Calculated properties

Q: What does r2SCAN+rVV10 give for trifluoroacetylacetone (enol) adsorbed on bare Ir(111) (molecular adsorption, coverage 0.98 nm⁻²)?
A: The shortest C(adsorbate)-Ir(surface) bond length is 2.12 angstrom, the shortest O(adsorbate)-Ir(surface) bond length is 2.12 angstrom, the largest adsorption-induced change in C-C bond length is 0.151 angstrom, the largest change in C-O bond length on adsorption is 0.139 angstrom and the largest change in O-H bond length on adsorption is 0.050 angstrom.

Task: estimate the scalar-relativistic r2SCAN result for an isolated pair of neutral B and Pt atoms (lowest electronic state found, spin-unrestricted).
Answer: number of unpaired electrons (nα − nβ) at r = 0.2 Å 3, number of unpaired electrons (nα − nβ) at r = 0.25 Å 3, number of unpaired electrons (nα − nβ) at r = 0.3 Å 1, number of unpaired electrons (nα − nβ) at r = 0.35 Å 1, number of unpaired electrons (nα − nβ) at r = 0.4 Å 1 and number of unpaired electrons (nα − nβ) at r = 0.45 Å 1

Task: estimate the r²SCAN result for a monovacancy (V_Rh) in Rh (remark: the same calculation in PBEsol missed its lab check).
Answer: principal value of the isotropic elastic dipole tensor, P (positive = expansive) -8.6 eV

Q: What does a collision-limit estimate on ωB97M-V//PBE0-D3(BJ) give for the gas-phase reaction Cu(hfac)2(NH3) → Cu(hfac)2 + NH3 (hfac: hexafluoroacetylacetonato) (remark: not checked against measurements)?
A: The upper limit of log10 k∞ (k∞ in s⁻¹) at 200 °C is 9.5, the upper limit of log10 k∞ (k∞ in s⁻¹) at 300 °C is 10.7 and the upper limit of log10 k∞ (k∞ in s⁻¹) at 400 °C is 11.5.

Task: estimate the HISS result for a vacancy–vacancy defect pair (V_C–V_C) in 4H-SiC (at the h site of C and the k site of C, spin moment 1 μB in charge state +3 and 0 μB in charge state +2) (remark: the pair isn't bound at some charges; such values missed their lab check).
Answer: vertical PL energy, conduction band electron captured by the defect at q = +3 2.21 eV, vertical excitation energy from the defect level to the CBM, initial charge state +2 3.62 eV, photon energy of vertical emission on hole capture at charge +2, if radiative 0.06 eV and vertical valence-band-to-defect transition energy, initial charge +3 1.48 eV

Q: What does HSE06 ΔSCF give for an O atom (bonded to 1 Al at 1.85 Å and 2 Zr at 2.04 to 2.15 Å; 2.9 Å from the defect's centre; 1.7 Å into the amorphous ZrO2 from the interface) at an O vacancy (charge 0; 3.1 Å into the amorphous ZrO2 from the interface) in a stack of all-amorphous ZrO2-on-Al2O3 stack (remark: atoms' shifts narrowly missed their lab check; one small model of the interface; includes a wider rearrangement of the stack)?
A: The O 1s binding energy shift relative to the average inside the defect-free amorphous ZrO2 is 0.66 eV.

Q: What does r2SCAN-D4//rev-vdW-DF2 give for the sublimation HfI4(s) → HfI4(g) (chain structure, space group C2/c, 4 formula units per primitive cell) (remark: the same calculation in rev-vdW-DF2 missed its lab check on differences between like compounds)?
A: The electronic energy change on sublimation (no vibrational terms) is 87.5 kJ mol⁻¹, the molar sublimation enthalpy Δ_subH_m(298 K) is 82.7 kJ mol⁻¹ and the change in D4 dispersion energy on sublimation (static, gas minus crystal) is 43.6 kJ mol⁻¹.

Q: What does HSE06-D3(BJ)//r2SCAN+rVV10 with a ωB97M-V cluster correction give for the etch step (*Si)Si(OH)3 + H2O(g) + NH3(g) → *SiH + NH3(g) + Si(OH)4(g) (H2O breaking the last Si-Si back bond, with NH3 as the proton's relay; once the site has reacted with 2 H2O) on Si(111), with one H on each top Si atom (1.15 nm² cell) (remark: not checked against measurements)?
A: The energy of co-adsorption of both molecules prior to reaction (exothermic negative) is -0.96 eV.

Task: estimate the HSE06 on r2SCAN geometries result for glide on (111) with slip vector 1/6[11-2] in ZnTe [F-43m, No. 216] (glide set, ε∥ = −2% (biaxial, in the slip plane, tension positive)) (remark: not checked against measurements).
Answer: unstable stacking fault energy γ_usf with relaxation only normal to the slip plane 667 mJ/m² and GSFE at full slip (normal relaxation only) 15.5 mJ/m²

Task: estimate the ωB97M-V/SMD//B3LYP-D4 with 12 explicit outer waters result for the aqueous equilibrium [In(H2O)6]³⁺ + C6H6NO6³⁻ ⇌ [In(C6H6NO6)(H2O)3] + 3 H2O (ligand, in any protonation state: nitrilotriacetate) (remark: this method missed its lab check; the method's mean absolute error on like measurements is 1.8 log units).
Answer: log₁₀ K_bind (25 °C) 24.0 and standard Gibbs free energy change for the reaction at 25 °C -136.8 kJ mol⁻¹

Q: What does transition-state theory on rev-vdW-DF2//r2SCAN+rVV10 give for the reaction O-H* + MoCl5 → O-MoCl4* + HCl at a full inhibitor layer of aniline (bound by aniline + OH* → C6H6N* + H2O; 2.3 per nm²) on hydroxylated m-ZrO2(-111) slab carrying 4.5 bridging OH per nm² (surface cell area 1.33 nm², p = 10 Pa) (remark: not checked against measurements; from a constrained structure, not a true saddle; with estimated vibrations)?
A: The Arrhenius activation energy Ea with the adsorbed state as initial state, T = 400 °C is 1.31 eV, the log10 k_fwd (k_fwd in s⁻¹, adsorbed reactant) at 400 °C is 3.3, the log kb (base 10, backward reaction, s⁻¹) at 400 °C is 10.3 and the log10 of the reaction probability per surface collision at 400 °C is -3.3.

Task: estimate the r2SCAN+rVV10 result for a free-standing rock-salt (Fm-3m) MgO(110) slab with 10 cation layers (cell: 2×2, cell area: 50 Å², H2O uptake: 3 per face per cell) (remark: not checked against measurements; sensitive to the arrangement of H).
Answer: mean bond length of OH with 4 nearest-neighbour cations at the face of higher vacuum energy 2.09 angstrom and ⟨q_Bader⟩ for OH coordinated by 4 cations on the higher-E_vac surface -0.87 e

Task: estimate the optB88-vdW//rev-vdW-DF2 result for scission of chemisorbed Co(NO) into adsorbed Co and adsorbed NO on Si-terminated CoSi2(111) (remark: this method puts whole depositions too far uphill).
Answer: ΔEr (each adsorbed species calculated separately) 1.01 eV

Q: What does r2SCAN+rVV10 give for the reaction Mo(C6H6)2 → C12H11Mo* + H* (by C-H scission) at a full inhibitor layer of butanethiol (bound by BuSH → C4H9* + S* + ½ H2; 2.7 per nm²) on bare W(110) slab (1.48 nm² periodic slab model) (remark: not checked against measurements; a structure isn't fully relaxed; from a constrained structure, not a true saddle; the inhibitors move aside, over an unknown barrier; the top may be a constrained point on the way into the layer; the true top may be higher)?
A: The ΔE‡ relative to the separated reactants is 1.46 eV and the ΔE‡ shift of the TS level by the inhibitor (inhibited − uninhibited, best site on each) is 5.31 eV.

Q: What does transition-state theory on rev-vdW-DF2//r2SCAN+rVV10 give for CF3COOH adsorbed on methylated amorphous SiO2 (a model of SiOCH), with 2.8 Si-CH3 and 1.4 OH per nm² (1.45 nm² cell) (remark: not checked against measurements; one patch of a glass that a learned potential made; the slab may have a lower form)?
A: The Arrhenius activation energy for molecular desorption (250 °C) is 0.66 eV, the log10(k_des/s⁻¹) for molecular desorption at 150 °C is 9.6, the log10(k_des/s⁻¹) for molecular desorption at 250 °C is 11.2, the log10(k_des/s⁻¹) for molecular desorption at 350 °C is 12.2 and the log10(k_des/s⁻¹) for molecular desorption at 450 °C is 12.9.

Q: What does rev-vdW-DF2 give for an ordered monolayer of the thiol C10H5F17S (R-SH → RS* + ½ H2, R = 1H,1H,2H,2H-perfluorodecyl) on unmodified ruthenium (0001) (areal density 2.27 nm⁻², 1-molecule supercell) (remark: this kind of calculation missed its lab check; such changes were mostly too negative)?
A: The work function change upon coating is -0.36 eV.

Task: estimate the ωB97M(2)//PBE0-D3(BJ) result for the gas-phase reaction SnCl2(SMe2) → SnCl2 + Me2S (remark: not checked against measurements).
Answer: bond dissociation enthalpy at 298 K 81.0 kJ mol⁻¹

Q: What does PW6B95-D3(BJ)//ωB97X-D3(BJ) give for the product complex of the gas-phase reaction Hf(CH3O)3Cp + HOSiH2OSiH2OH → Hf(OSiH2OSiH2OH)(CH3O)2Cp + CH3OH (singlet; path: direct proton transfer from the second OH; second reactant: a molecular model of a pair of neighbouring silanols; surface modeled: silica) (remark: not checked against measurements)?
A: The enthalpy relative to the separated reactants at 298 K is -96.3 kJ mol⁻¹.

Task: estimate the r²SCAN result for glide on (01-11) with slip vector 1/3[2-1-10] in MoP [P-6m2, No. 187] (remark: not checked against measurements).
Answer: unstable stacking fault energy γ_usf with in-plane relaxation also allowed 2047 mJ/m² and fraction of the full slip at which the generalized stacking fault energy peaks, also relaxed laterally 0.52

Q: What does r2SCAN+rVV10//rev-vdW-DF2 give for solid C8H18Br4Si2 (SMILES CC(C)(C)[Si](Br)(Br)[Si](Br)(Br)C(C)(C)C) (P-1 phase, molecular solid, 1 formula unit in each primitive cell) (remark: the same calculation in rev-vdW-DF2 missed its lab check on differences between like compounds; melting and decomposition are ignored; a very soft mode may overstate the entropy and pressure)?
A: The base-10 logarithm of the vapor pressure in Pa at 25 °C is -2.0, the base-10 logarithm of the vapor pressure in Pa at 75 °C is 0.6, the base-10 logarithm of the vapor pressure in Pa at 125 °C is 2.5, the base-10 logarithm of the vapor pressure in Pa at 175 °C is 3.9 and the T_sub(P_vap = 1 Torr) is 388 K.

Q: What does r²SCAN give for the (20-21)[1-210] symmetric tilt grain boundary in AlB2-type TiB2 (remark: not checked against measurements; the cut leaves faces that lie above the crystal's plain ones)?
A: The work of separation per unit area is 5.92 J/m2.

Q: What does rev-vdW-DF2//r2SCAN+rVV10 give for the reaction [C5H9O2]* + HfCl4 → Cl* + [C5H9O2]HfCl3 at a full inhibitor layer of pivalic acid (bound by tBuCOOH + NH2* → C5H9O2* + NH3; 3.4 per nm²), less one molecule per cell, on amorphous Si3N4 with 4.3 NH2 and 4.3 NH per nm² (1.16 nm² cell) (remark: not checked against measurements; its edge-sharing tetrahedra may be unusually reactive; one patch of a glass that a learned potential made; the slab has a lower form)?
A: The reaction energy from the separated reactants to the adsorbed products is -0.38 eV and the reaction energy including product desorption, relative to the separated reactants is 0.10 eV.

Task: estimate the ωB97M-V/C-PCM//B3LYP-D4 result for the acid hydrolysis of the B–F bond in [B(OH)2F–F]⁻ by H3O⁺ in aqueous solution (3 additional explicit water molecules, 1 M etchant, dissociative pathway) (remark: this method missed its lab check).
Answer: ΔG of the reactant complex vs. separated reactants (25 °C) -19.4 kJ mol⁻¹, Gibbs energy of the first transition state relative to the separated reactants (B-F breaks and H transfer, 25 °C) 29.3 kJ/mol, G(intermediate) − G(separated reactants) at 25 °C (bond cleaved, no new bond in its place) 5.2 kJ mol⁻¹, Gibbs free energy of TS2 (B–O bond formation) relative to the separated reactants at 25 °C 24.9 kJ mol⁻¹ and product-complex free energy at 25 °C, referenced to the free reactants 5.8 kJ mol⁻¹

Task: estimate the HSE06 + one-dimensional multiphonon theory result for interstitial Ga in beta-Ga2O3 [C2/m] (net spin 0 μB at charge +3 and 1 μB at charge +2) (remark: one charge is never the lowest (negative U); from an extrapolated curve; near or past the s-wave limit, so it only shows fast capture; such values missed their lab check badly, and real capture can be far faster).
Answer: direct nonradiative multiphonon electron capture cross section at T = 300 K, initial charge state +3 1.7e-13 cm², direct nonradiative multiphonon electron capture cross section at T = 150 K, initial charge state +3 4.4e-14 cm², direct nonradiative multiphonon electron capture cross section at T = 450 K, initial charge state +3 3.3e-13 cm², electron capture coefficient Cn at 300 K by direct multiphonon capture, initial charge state +3 3.8e-06 cm³/s and Eσ for electron capture near 300 K, initial charge state q = +3 0.05 eV

Task: estimate the binary-encounter-Bethe (BEB) theory on Hartree-Fock orbitals with an ωB97M-V threshold result for gaseous IrOCl3 (name: trichlorooxoiridium) (remark: not checked against measurements; Hartree-Fock's electronic state may differ from DFT's).
Answer: total electron ionization cross section at 100 eV 14.1 Å², total electron ionization cross section at 200 eV 11.5 Å², total electron ionization cross section at 500 eV 6.84 Å² and total electron ionization cross section at 1000 eV 4.18 Å²

Task: estimate the CCSD(T)//ωB97X-D3(BJ) result for the ionizing collision of an electron with a free MoO2(OH) molecule producing MoO(OH) + O⁺ + 2e (remark: not checked against measurements; a large triples correction).
Answer: minimum energy thermochemically required for the reaction at 0 K 19.89 eV

Q: What does r2SCAN ΔSCF on r2SCAN+rVV10 geometries give for a C atom (in C9H17HfN2; bonded to H, 2 C and Hf; one of 5 alike) of the adsorbed product of the step HfCp(NMe2)3 → Hf(C5H5)(NMe2)2* + NMe2* on clean monoclinic HfO2(-111) slab (surface coverage 0.76 nm⁻²) (remark: not checked against measurements; the product may have lower forms)?
A: The C 1s core-level shift with respect to C bound to H, 2 C and Hf in gas-phase CpHf(NMe2)3 is 0.07 eV, the initial-state part of the C 1s shift (relative to C bonded to H, 2 C and Hf in gaseous HfCp(NMe2)3) is 1.00 eV and the final-state (screening) part of the C 1s shift (relative to C bonded to H, 2 C and Hf in gaseous HfCp(NMe2)3) is -0.93 eV.

Task: estimate the rev-vdW-DF2 result for AlCpCl2 adsorbed on Al/Rh-terminated RhAl(110).
Answer: shortest adsorbate-to-substrate Al–Rh bond distance 2.44 angstrom, shortest Al-Al bond length at the adsorbate/surface interface 2.68 angstrom, shortest adsorbate-to-substrate C–Rh bond distance 2.25 angstrom, shortest adsorbate-to-substrate C–Al bond distance 2.34 angstrom, shortest adsorbate-to-substrate Cl–Rh bond distance 2.58 angstrom and longest C-C bond length in the adsorbate 1.51 angstrom

Q: What does r2SCAN+rVV10 give for HfO2 in the orthorhombic Pbcn structure with 6.25% Sc on the cation sublattice and 1.56% charge-compensating vacancies on the O sublattice (σ = 0, single SQS configuration, Hf30Sc2O63)?
A: The Sc effective coordination number is 5.4, the average bond length of Sc is 2.079 angstrom, the Hf effective coordination number is 5.8, the average bond length of Hf is 2.078 angstrom, the O effective coordination number is 2.9 and the average bond length of O is 2.078 angstrom.

Task: estimate the r2SCAN+rVV10//rev-vdW-DF2 result for the reaction (CH3)2NNH2* → CH3N(CH3)NH* + H* on Hf/N-terminated HfN(100) (remark: the same calculation in rev-vdW-DF2 missed its lab check; the program warned about an electronic state; the barrier may be too low, as DFT didn't follow the whole path).
Answer: transition-state energy relative to the adsorbed reactant 0.58 eV and transition-state level on the energy profile, with the gas-phase reactant as zero -1.04 eV

Task: estimate the r²SCAN result for an In atom (bonded to 5 O; 3.83 Å from the defect) at interstitial H (charge -1; as H on metal; nearest metals In at 1.7 Å, Zn at 2.5 Å, Ga at 2.7 Å, Ga at 2.7 Å and Ga at 3.6 Å) in non-crystalline InGaZnO4 formed by cooling at 3 kelvin per picosecond (remark: not checked against measurements; a learned potential made the glass; usually not the lowest form at this charge; includes a lasting rearrangement of the glass; without the cell's charged background, about 0.2 eV higher per unit of positive charge; with the core hole its sign may differ).
Answer: In 1s binding energy shift without final-state effects, relative to the In average in the defect-free film 0.36 eV and In 1s binding energy shift without final-state effects, relative to the same atom in the absence of the defect -0.10 eV

Q: What does rev-vdW-DF2 give for SiHOH* → OH* + SiH* on Si-terminated tetragonal WSi2(112)?
A: The breaking O-Si bond distance at the TS is 1.77 angstrom, the ν_imag of the transition state (magnitude, slab frozen) is 126 1/cm, the net Bader charge of the adsorbate at the transition state is -0.14 e and the ZPE correction to Ea,fwd is -0.02 eV.